We ran r²SCAN on P42/nmc tetragonal ZrO2:(Sc,H), Sc on 3.12% of cation sites, H on 1.56% of anion sites (stress-free, one quasi-random Zr31ScO63H cell) (remark: not checked against measurements) and found that its theoretical band gap (counting any defect levels) is 4.41 eV.